[HSE06 on r2SCAN geometries] amorphous In-Ga oxide (In:Ga = 1:2), O atom (bonded to 2 In and 2 Ga; to 1 In and 2 Ga without the defect; 3.33 Å from the defect) at an O vacancy holding two H (charge +2; as one H on metal and a hydroxyl; the missing O was bonded to 2 In and 1 Ga; nearest metals Ga at 1.9 Å, In at 2.3 Å, In at 2.4 Å, In at 3.4 Å and Ga at 3.5 Å) (remark: such values missed their lab check; a learned potential made the glass; includes a lasting rearrangement of the glass): electric quadrupole coupling constant C_Q of the O-17 nucleus = 4.39 MHz
[LC-ωPBE-D3(BJ)/SMD//B3LYP-D4 with no outer waters] the aqueous conversion of [TiCl2(OH)2(H2O)2]⁻ (distorted octahedral, doublet) to [TiCl2(OH)2]⁻ (tetrahedral, doublet), balanced by liquid water (remark: not checked against measurements): standard-state Gibbs free energy change (25 °C) = 4.0 kJ mol⁻¹
[rev-vdW-DF2] bare InAs(110) surface with no adsorbates, band of the antisymmetric C-H stretch of CH3 bonded to N (2 modes per cell) at the reacting site after the step SiMe3(NMe2) → SiMe3* + NMe2*, 1.6 nm² cell (remark: the product may have lower forms): harmonic freq. (intensity-weighted avg.) = 2958 cm-1
[r2SCAN molecular dynamics] initially bare amorphous HfO2, then modified (added HBr: 7.5 per nm²), recoil ejection of Br from the surface, kick along the outward normal to the Br atom, which has no covalent bonds to the surface and lies 2.23 Å below the highest atom, 1.19 nm² cell at 0 K, one trajectory after a recoil of 5.44 eV (remark: a learned potential made the glass): net potential-energy increase ΔEp after 119.8 fs = 3.17 eV, net potential-energy increase ΔEp after 142.3 fs = 3.37 eV, net potential-energy increase ΔEp after 164.8 fs = 3.51 eV
[HSE06 on r2SCAN geometries] germanium [Fd-3m], Ge-site Ag impurity at the 90-degree Shockley partial dislocation, Burgers vector 1/6⟨112⟩, line along ⟨110⟩, glide plane (111), core structure: glide set, with the single-period reconstruction, one defect per 16.1 Å of line (remark: the same calculation in r2SCAN missed its lab check in Si; an electronic state is unsure): segregation energy to the dislocation for charge state -1, sign chosen so that positive means attraction = 1.53 eV, segregation energy to the dislocation for charge state 0, sign chosen so that positive means attraction = 1.56 eV
[PBEsol on HSE06 geometries] 4H-silicon carbide, Au(i), 4H polytype, charge 0, spin 1/2, about C1 symmetry, nucleus: Si with 4 C at 1.85 to 1.91 Å and 1 Si at 2.45 Å, 2.45 Å from the atom with the most spin (remark: this charge is never the stable one): integrated spin magnetization in the atom's Voronoi volume = 0.035 electrons
[PBEsol ΔSCF on r2SCAN+rVV10 geometries] amorphous InGaZnO4 with 6.9 OH per nm², C atom (in C12H29N3Ta; bonded to 3 H and C; one of 7 alike) of the adsorbed product of the step O-H* + Ta(NtBu)(NEt2)3 → O-Ta(NtBu)(NEt2)2* + HNEt2, coverage 0.86 per nm² (remark: not checked against measurements; one small patch, and a learned potential made the glass; the surface is metastable, as it has a lower form; the product may have lower forms): core-level C 1s binding-energy shift (relative to C bonded to 3 H and C in gaseous Ta(NtBu)(NEt2)3, C-C 1.53 Å) = -0.51 eV
[DFT-r2SCAN] amorphous ternary oxide containing gallium and zinc in a mole ratio of 5 to 1, Ga atom (neighbours O at 1.87, 1.87, 1.91 and 1.97 Å; nearest metal Ga at 2.69 Å; 4.82 Å from the defect) at an O vacancy holding one H (charge 0; as H on metal; the missing O was bonded to 3 Ga; nearest metals Ga at 1.5 Å, Ga at 2.9 Å, Ga at 3.1 Å, Ga at 3.2 Å and Ga at 3.3 Å) (remark: a learned potential made the glass; this form is never the stable one in HSE06): s-orbital spin population in the atom's PAW sphere = 0.033 electrons, p-orbital spin population in the atom's PAW sphere = 0.041 electrons, local d spin magnetization in the PAW sphere = 0.021 electrons
[PBEsol on HSE06 geometries] magnesium oxide, (N(O)–Na(Mg)) defect complex, charge 0, spin 1, about C2v symmetry: total net spin on magnesium atoms = 0.06 electrons, total net spin on nitrogen atoms = 1.36 electrons, total net spin on sodium atoms = 0.02 electrons, total net spin on oxygen atoms = 0.56 electrons
[DFT-r2SCAN] β-Ga2O3 [C2/m], Sn on Ga's site next to Zn on Ga's site, charge 0, on the Ga site with 6 O at 1.94 to 2.07 Å (remark: such values missed their lab check): initial-state O 1s core-level binding energy shift relative to pristine bulk for an atom 3.4 Å from the defect center (3rd highest value among 3 inequivalent site types at that distance) = -0.50 eV, initial-state ΔEB(O 1s) w.r.t. perfect crystal (one atom at r = 3.4 Å from defect center, 2nd highest value of 3 site types at this r) = -0.39 eV, average O 1s BE shift vs. the defect-free crystal in the initial-state approximation (2 atoms 3.4 Å from the defect centre, highest-valued of 3 groups at this distance) = 0.42 eV
[RPBE//r2SCAN+rVV10] Si(100)-2×1 fully terminated by H–Si–Si–H dimers, reaction Si-H* + SiH3(NiPr2) → Si-NiPr2* + SiH4 (ligand's swap with surface hydrogen), 1.18 nm² cell (remark: not checked against measurements; a higher saddle may lie on the way): intrinsic activation energy (adsorbed state to transition state) = 2.65 eV, saddle-point energy relative to the reactant asymptote = 2.99 eV, reverse activation energy relative to the adsorbed products = 1.36 eV, overall barrier height including desorption, max(Ej − Ei) over all states i and later states j = 2.99 eV
[PBEsol on HSE06 geometries] ordered Hf0.5Zr0.5O2 [Pc], (Ga(Hf)–Si(Hf)) defect complex, polar orthorhombic phase, Hf and Zr in alternate (001) planes, charge 0, spin 1/2, about C1 symmetry, nucleus: Si with 6 O at 1.74 to 1.91 Å, part of the defect, 1.74 Å from the atom with the most spin (remark: a lower, rearranged state exists): integrated spin magnetization in the atom's Voronoi volume = -0.009 electrons